Calculated properties

Crystal & Space group & Case & Functional & Remark & Result \\
\hline
β-Si$_{3}$N$_{4}$(0001) with 6.0 surface NH$_{2}$ and 6.0 surface NH species per square nanometre & - & reaction N-MoF5* + NH3 → N-MoF4(NH2)* + HF (co-reactant's ligand exchange; following N-H* + MoF6 → N-MoF5* + HF; the grafted Mo is bonded to one N of the surface; one surface proton has also moved), slab model with a 1.50 nm² lateral cell & r2SCAN+rVV10 & - & zero-point vibrational energy (ZPVE) correction to the adsorption energy of the reactant before it reacts 0.08 eV; change in the reaction energy on including ZPE, for separated reactants going to separated products -0.01 eV \\
H in place of one Ir atom 2.3 Å below the Al/Ir-terminated IrAl(110) surface & - & H sits at the side of the vacancy, whose formation is included & BEEF-vdW on rescaled rev-vdW-DF2 geometries & the same calculation in rev-vdW-DF2 missed its lab check on pure metals & substitution energy (H taken from gaseous ½ H2, Ir returned to solid Ir) 1.89 eV; solute segregation energy (zero at the corresponding site 4.4 Å deep, negative where this site is more stable) -0.32 eV \\
a-SiO$_{2}$ slab with 4.1 surface OH per nm² & - & (3-aminopropyl)triethoxysilane adsorbed, 1.45 nm² of surface per supercell & transition-state theory on optB88-vdW//r2SCAN+rVV10 & not checked against measurements; one patch of a glass that a learned potential made; the slab has a lower form & Arrhenius parameter E$_{a}$ of molecular desorption at 250 °C 1.93 eV; log10 of the rate coefficient for molecular desorption in s⁻¹ at 150 °C -1.4; log10 of the rate coefficient for molecular desorption in s⁻¹ at 250 °C 3.0; log10 of the rate coefficient for molecular desorption in s⁻¹ at 350 °C 6.0; log10 of the rate coefficient for molecular desorption in s⁻¹ at 450 °C 8.1 \\
wurtzite CoO(0001) with 5.7 bridging OH per nm² (a model of cobalt's native oxide), carrying the product of MoCl5 → MoCl4* + Cl* & - & H2 adsorbed, 1.40 nm² of surface per supercell & r2SCAN+rVV10 & the precursor's own reaction is doubtful & change in the cell's dipole moment on adsorption (positive if its positive end points outward) 0.01 e Å; zero-point energy (ZPE) contribution to the adsorption energy 0.12 eV; molar entropy of adsorption (harmonic) at 250 °C and 1 bar -105 J/(mol K) \\
a-InGaO (In:Ga = 3:1) & - & O atom (neighbours Ga at 1.87 Å (which has 4 O), Ga at 2.05 Å (5 O), In at 2.10 Å (5 O)), non-defective cell, melt-quench realization 2, spectrum broadened by 1 eV, photon energies calibrated using the experimental ZnO peak & LAK with a full core hole on r2SCAN geometries & not checked against measurements; a learned potential made the glass & absolute height of the 1st of 3 peaks in the oxygen K-edge absorption spectrum 1.12 Mb; peak absorption cross section at the oxygen K edge (2nd peak out of 3) 0.67 Mb; O K-edge XANES peak cross-section (peak 3 of 3) 0.40 Mb \\
free pair of neutral titanium and chromium atoms & - & lowest state found, referenced to the free atoms & scalar-relativistic CCSD(T) & not checked against measurements & interaction energy at a separation of 0.25 Å 6178.7 eV; interaction energy at a separation of 0.3 Å 3977.5 eV; interaction energy at a separation of 0.35 Å 2659.0 eV; interaction energy at a separation of 0.4 Å 1852.9 eV; interaction energy at a separation of 0.45 Å 1343.1 eV; interaction energy at a separation of 0.5 Å 1001.7 eV \\
a-InGaO (In:Ga = 1:1) & - & In atom (bonded to 6 O at 2.10 to 2.27 Å), quenched structure 1, no defects & LAK on r2SCAN geometries & such values missed their lab check, which had only other elements; a learned potential made the glass & ¹¹⁵In quadrupolar coupling constant C_Q 181 MHz \\
Gd,Ce-codoped m-HfO$_{2}$ (P21/c), 6.25% Gd and 3.12% Ce per cation site, compensating V_O on 1.56% of O sites & - & zero external stress, random alloy modelled by one Hf$_{29}$Gd$_{2}$CeO$_{63}$ SQS & r2SCAN+rVV10 & - & Z*(Gd), mean 3.98 e; Z*(Hf), mean 5.13 e; Z*(Ce), mean 5.38 e; Z*(O), mean -2.57 e \\
elementary step *MoCl → *Mo + *Cl on Mo(110) & - & - & harmonic transition-state theory on rev-vdW-DF2 & this method missed its lab check on barriers & log10 k$_{f}$(200 °C) in s⁻¹ 11.7; log10 k$_{f}$(300 °C) in s⁻¹ 11.9; log10 k$_{f}$(400 °C) in s⁻¹ 12.0; log10 of the reverse reaction rate per site in s⁻¹ at unit coverages and 300 °C 9.4 \\
InGaZnO$_{4}$ in a low-density amorphous state at 4.75 g/cm³ & - & O atom (bonded to 3 In and 1 Ga; to 2 In and 1 Ga without the defect; 3.36 Å from the defect) at an O vacancy (charge 0; the missing O was bonded to 3 In; nearest metals In at 1.9 Å, In at 2.1 Å, In at 2.4 Å, Ga at 3.3 Å and Ga at 3.6 Å) & LAK on r2SCAN geometries & such values missed their lab check; a learned potential made the glass & electric quadrupole coupling constant C_Q of the O-17 nucleus 3.14 MHz \\
decomposition Ti(C$_{2}$H$_{5}$)(CH$_{3}$)Cl$_{2}$* → Ti(C$_{2}$H$_{4}$)(CH$_{3}$)Cl$_{2}$* + H* over Al-terminated γ-TiAl(110) & - & - & rev-vdW-DF2 & this method missed its lab check; further bonds break past the saddle & forward barrier E$_{a}$,fwd, referenced to the adsorbed reactant 0.98 eV \\
slab model of the antipolar orthorhombic Pbca Hf$_{0.5}$Zr$_{0.5}$O$_{2}$ (100) surface (free-standing, 12 cation layers) & - & 10.0 x 5.2 x 5.1 Å reference cell for hkl, interleaved Hf and Zr planes, uncovered surfaces & r2SCAN+rVV10 & not checked against measurements; the k-mesh can miss a band edge & bulk-referenced electron affinity (average of the two surfaces) 3.31 eV \\
sphalerite zinc selenide & - & sodium in an interstitial position & HSE06 & a lower state may be missing; this method missed its lab check & q$_{max}$ (stable charge states) 1 e; minimum stable charge state 0.00 e \\
a-In–Ga–Zn–O with cation ratio In:Ga:Zn = 3:1:2 & - & O atom (bonded to 2 In and 1 Ga; 3.35 Å from the defect) at an O vacancy (charge 0; the missing O was bonded to 1 In and 3 Zn; nearest metals In at 1.7 Å, Zn at 2.0 Å, Zn at 2.3 Å, Zn at 2.5 Å and Zn at 3.4 Å) & r2SCAN & such values missed their lab check; a learned potential made the glass; it may ionize in a larger cell & electric quadrupole coupling constant C_Q of the O-17 nucleus 5.01 MHz; asymmetry parameter of the nuclear quadrupole interaction 0.33 \\
a regular Ga-O bond near the interface of amorphous SiO2 on β-Ga2O3(010) & - & 1.5 Å into the β-Ga2O3 from interface 1, total charge 0, reaction: Ga-O + H2 → Ga-H + H-O & r2SCAN & one path at one site in one model; not checked against measurements & IS energy referenced to the separated reactants, neutral site and gas-phase H$_{2}$ 0.91 eV; ΔE$_{TS}$ vs. neutral site + H$_{2}$(g) 2.19 eV; final-state energy relative to the isolated neutral site and gas-phase H$_{2}$ 1.47 eV \\
bare W(110) & - & inhibitor layer of thiophene (bound by thiophene → C4H4S*), 1.48 nm² cell & optB88-vdW//r2SCAN+rVV10 & r2SCAN+rVV10 missed its lab check on layers' densities and losses & reaction energy per additional molecule on increasing the coverage from 0 to 0.7 nm⁻² -3.91 eV; reaction energy per additional molecule on increasing the coverage from 0.7 to 1.3 nm⁻² -3.73 eV; reaction energy per additional molecule on increasing the coverage from 1.3 to 2 nm⁻² -3.90 eV; reaction energy per additional molecule on increasing the coverage from 2 to 2.7 nm⁻² -2.87 eV; reaction energy per additional molecule on increasing the coverage from 2.7 to 3.4 nm⁻² -0.48 eV \\
interstitial H in non-crystalline In-Zn oxide of metal ratio In:Zn = 1:1 & - & mean over samples & DD-PBE0 & a learned potential made the glass; the activation energy is too high, to judge by measurements & long-range diffusion barrier relative to the most stable site, q = +1 1.26 eV \\
zinc-blende gallium phosphide & F-43m & substitutional carbon on the gallium site, +1 charge state, excluding phonon scattering by free carriers & r2SCAN + T-matrix and Boltzmann transport & this method missed its lab check on dopants that give free carriers; the defect's scattering is probably a little low & number density of defects degrading the 300 K lattice thermal conductivity by 10% 1.1e+19 per cm³; number density of defects degrading the 300 K lattice thermal conductivity by 50% 1.4e+20 per cm³ \\
zinc-blende aluminum arsenide & - & substitutional carbon on the arsenic site, energetically preferred configuration in each charge state & DD-r2SCAN & not checked against measurements & diagonal component of the isotropic elastic dipole tensor, P$_{11}$ = P$_{22}$ = P$_{33}$ (charge state -1, E$_{F}$ at VBM, positive for lattice expansion) -13.8 eV \\
5-layer stack of BN in Ab Ca Ab Ba Ab stacking & - & stacking notation starts at the bottom, capitals mark anions & optB86b-vdW & not checked against measurements & ΔV (electrostatic potential averaged over atomic sites, layer 2 − layer 1, counted from the bottom) -112.6 mV; ΔV (electrostatic potential averaged over atomic sites, layer 3 − layer 2, counted from the bottom) 139.7 mV; ΔV (electrostatic potential averaged over atomic sites, layer 4 − layer 3, counted from the bottom) 3.7 mV; ΔV (electrostatic potential averaged over atomic sites, layer 5 − layer 4, counted from the bottom) -23.8 mV \\
clean copper (111) surface & - & reaction SiH(NMe2)3 → Si(NMe2)3* + H* (SiH(NMe2)3 = tris(dimethylamino)silane), lateral cell area 0.88 nm², under 10 Pa of gas & transition-state theory on optB88-vdW//r2SCAN+rVV10 & r2SCAN+rVV10 missed its lab check on sticking probabilities & E$_{a}$(from adsorbed state, 250 °C) in the Arrhenius rate law 0.22 eV; log10 of the first-order rate constant for reaction of the adsorbed species, in s⁻¹, at 250 °C 10.6; base-10 logarithm of the reverse rate coefficient in s⁻¹ at 250 °C 9.5; decadic logarithm of the reaction probability per incident molecule at 250 °C -0.6 \\
ferroelectric orthorhombic hafnium oxide & - & substitutional barium on the hafnium site & HSE06 & - & minimum Ba–O interatomic distance in charge state 0 2.33 Å; distance of the Ba atom from the lattice site, charge 0 0.21 Å; minimum Ba–O interatomic distance in charge state -1 2.33 Å; distance of the Ba atom from the lattice site, charge -1 0.24 Å; minimum Ba–O interatomic distance in charge state -2 2.31 Å; distance of the Ba atom from the lattice site, charge -2 0.16 Å \\
HfO2/SiO2 on Si(001) & - & Si atom (bonded to 3 Si at 2.32 to 2.34 Å and 1 As at 2.38 Å; bonded to the added As; 2.0 Å into the Si from the Si/SiO2 interface at the channel's upper face) at a Si dangling bond (backed by two Si and one O) with As in place of the Si (charge 0; 0.5 Å into the Si from the Si/SiO2 interface at the channel's upper face) in a stack & HSE06 ΔSCF & atoms' shifts narrowly missed their lab check; one small model of the interface; the frozen core made Si's shifts 12% too large in test molecules & E$_{B}$(Si 2p, with defect) − E$_{B}$(Si 2p, same atom without defect) 0.28 eV \\
wz-Al$_{0.67}$Sc$_{0.33}$N:Ca,Hf with 2.08% Ca and 2.08% Hf as percentages of all cation sites & - & zero pressure, single Al$_{30}$Sc$_{16}$HfCaN$_{48}$ SQS realization, uniform (no nucleation or domain walls) switching through the layered hexagonal structure & HSE06 on r2SCAN+rVV10 geometries & not checked against measurements & barrier height for polarization switching 75.4 meV per formula unit \\
gaseous WClBr2 & - & name: dibromochlorotungsten & ωB97X-D3(BJ) & - & harmonic frequency 1 of 6 (lowest to highest) 58 cm^-1; harmonic frequency 2 of 6 (lowest to highest) 64 cm^-1; harmonic frequency 3 of 6 (lowest to highest) 85 cm^-1; harmonic frequency 4 of 6 (lowest to highest) 271 cm^-1; harmonic frequency 5 of 6 (lowest to highest) 309 cm^-1; harmonic frequency 6 of 6 (lowest to highest) 422 cm^-1 \\
clean α-Al$_{2}$O$_{3}$(0001) & - & C atom (in C6H18N3Zr; bonded to 3 H and N; C-N 1.47 Å; one of 5 alike) of reacted ZrCp(NMe2)3 (split into C6H18N3Zr (on Al and O) and C5H5 (on Al)), at a coverage of 0.73/nm² & HSE06 ΔSCF on r2SCAN+rVV10 geometries & not checked against measurements; other products may be lower & carbon 1s binding energy minus that of carbon bonded to 3 hydrogen atoms and one nitrogen atom in gaseous ZrCp(NMe2)3 0.13 eV \\
the aqueous reaction Br2 + S(GeH3)(GeH2OH) → SBr(GeH3) + GeH2Br(OH) & - & undissociated molecules at 1 mol/L in pure water, no explicit solvent & PBE0-D3(BJ)/SMD//B3LYP-D4 & checked against only a few measurements & ΔG at 25 °C -72.3 kJ/mol \\
AlCl3 adsorbed on bare Cu2O(111) & - & coverage 0.81 per nm², intact & r2SCAN+rVV10 & distant slab atoms move, so it may depend on the cell's size; the surface is metastable, as it has a lower form & shortest Cl(adsorbate)-Cu(surface) bond length 2.21 Å; shortest Al(adsorbate)-O(surface) bond length 1.75 Å; largest change in Al-Cl bond length on adsorption 0.160 Å \\
amorphous In-Ga-Zn oxide (In:Ga:Zn = 1:3:2) & - & 12 In atoms, defect-free, quenched sample 2 & r2SCAN & not checked against measurements; a learned potential made the glass & average initial-state In 1s binding energy shift of the 6 atoms coordinated by 5 O, relative to the average over all In atoms 0.08 eV; average initial-state In 1s binding energy shift of the 6 atoms coordinated by 6 O, relative to the average over all In atoms -0.08 eV \\
bare Ir(111) & - & C atom (in C2H5Zn; bonded to 3 H and C) of reacted ZnEt2 (split into C2H5Zn (on Ir) and C2H5 (on Ir)), coverage 0.98 per nm² & PBEsol ΔSCF on r2SCAN+rVV10 geometries & not checked against measurements; other products may be lower & C 1s binding energy shift relative to C bonded to 3 H and C in gas-phase diethylzinc, after adding the work function of the adsorbate-free surface -1.04 eV \\
trigonal Cu-Al compound Cu$_{2}$Al$_{3}$ & P-3m1 & vacancy-mediated Cu self-diffusion jump, d = 2.85 Å, Δ(x, y, z) = (0.33, 0.67, 0.32) in fractional coordinates & PBEsol + a wind-force scattering model & the same calculation in r2SCAN missed its lab check; another atom leaves its site on the way; the jump passes through an intermediate minimum & electron-wind coefficient K = Z*$_{wind}$ ρ for current along the jump (negative for a push along the electron flow) -120 uOhm cm \\
free pair of neutral strontium and molybdenum atoms & - & lowest electronic state identified & scalar-relativistic r2SCAN & - & energy spacing of the two most stable electronic configurations identified at an interatomic distance of 0.3 Å 0.84 eV; energy spacing of the two most stable electronic configurations identified at an interatomic distance of 0.4 Å 0.63 eV; energy spacing of the two most stable electronic configurations identified at an interatomic distance of 1 Å 0.24 eV; energy spacing of the two most stable electronic configurations identified at an interatomic distance of 1.2 Å 0.51 eV; energy spacing of the two most stable electronic configurations identified at an interatomic distance of 1.3 Å 0.03 eV; energy spacing of the two most stable electronic configurations identified at an interatomic distance of 1.4 Å 0.08 eV \\